We ran MN15-L on the La-Pt-Pb compound LaPtPb2 in P4/nmm and found that its mean density of states in a window of roughly ±0.2 eV centred on E_F is 0.381 states/eV per atom. When HgGaSe2 in I4/mcm (at 4 GPa) is calculated with SCAN, the mean density of states in a window of roughly ±0.2 eV centred on E_F is 0.413 states/eV per atom. When the Ir-Ni compound Ir7Ni in Fm-3m (+3% [110] uniaxial strain, lateral dimensions fixed) is calculated with GGA-PBEsol, the mean density of states in a window of roughly ±0.2 eV centred on E_F is 1.148 states/eV per atom, the spin polarization around the Fermi energy is 0.82 %, the largest single-site spin moment (m_max) is 0.891 μ_B, the strain-induced change in total energy is 23.45 meV/atom and the σ (uniaxial, tension positive) is 17.42 GPa. We ran r²SCAN on Al2 Co4 Ge1 Si3 in Cm (P = 5 GPa) and found that its mean density of states in a window of roughly ±0.2 eV centred on E_F is 0.282 states/eV per atom.